Calculated properties

PBEsol run on 2H-SiC(11-20) surface, 10.8 Å film, hydrogen-capped finished: film thickness t between the outermost non-hydrogen atom centers = 9.200 Å, shortest distance between non-H atoms = 1.871 Å
PBEsol run on ordered Sn0.25Ge0.75(11-20) surface in R3m, 4.2 Å film, hydrogen-capped finished: film thickness t between the outermost non-hydrogen atom centers = 2.149 Å, shortest distance between non-H atoms = 2.434 Å
PBEsol run on Si(001) surface, 8.2 Å film, hydrogen-capped finished: film thickness t between the outermost non-hydrogen atom centers = 6.733 Å, shortest distance between non-H atoms = 2.339 Å
PBE run on SnGe in F-43m, (110) surface, 8.8 Å film, hydrogen-capped finished: film thickness t between the outermost non-hydrogen atom centers = 6.486 Å, shortest distance between non-H atoms = 2.658 Å
PBEsol run on diamond-cubic Ge in Fd-3m, (001) surface, 8.5 Å film, hydrogen-capped finished: film thickness t between the outermost non-hydrogen atom centers = 6.987 Å, shortest distance between non-H atoms = 2.435 Å
PBE run on ordered Si0.5Ge0.5(100) surface in Pnma, 19.6 Å film, hydrogen-capped finished: film thickness t between the outermost non-hydrogen atom centers = 17.09 Å, shortest distance between non-H atoms = 2.374 Å
PBEsol run on SnSi5 in I-4m2, (100) surface, 4.0 Å film, hydrogen-capped finished: film thickness t between the outermost non-hydrogen atom centers = 2.146 Å, shortest distance between non-H atoms = 2.335 Å
PBEsol run on Sn(110) surface in Ia-3, 8.4 Å film, hydrogen-capped finished: film thickness t between the outermost non-hydrogen atom centers = 7.992 Å, shortest distance between non-H atoms = 2.786 Å
LDA run on wurtzite SnC(11-20) surface, 5.3 Å film, hydrogen-capped finished: film thickness t between the outermost non-hydrogen atom centers = 3.522 Å, shortest distance between non-H atoms = 2.147 Å
r²SCAN run on ordered Sn0.25Si0.75(001) surface in Cmcm, 6.0 Å film, hydrogen-capped finished: film thickness t between the outermost non-hydrogen atom centers = 4.089 Å, shortest distance between non-H atoms = 2.342 Å
PBEsol run on SnSiGe2 in P3m1, (11-20) surface, 4.1 Å film, hydrogen-capped finished: film thickness t between the outermost non-hydrogen atom centers = 2.185 Å, shortest distance between non-H atoms = 2.386 Å
PBE run on ordered Ge0.8Si0.2(001) surface in C2/m, 5.5 Å film, hydrogen-capped finished: film thickness t between the outermost non-hydrogen atom centers = 4.619 Å, shortest distance between non-H atoms = 2.403 Å